Calculated properties

crystal  space group  case  method  density of states within about 0.2 eV of the Fermi level [states/eV per atom]  mean Fermi velocity [10⁵ m/s]  mean in-plane stress, positive in tension [GPa]
hcp Ag  P6_3/mmc, no. 194  (10-10) in-plane biaxial strain of +2.4%  DFT-PBEsol  0.287  13.28  3.252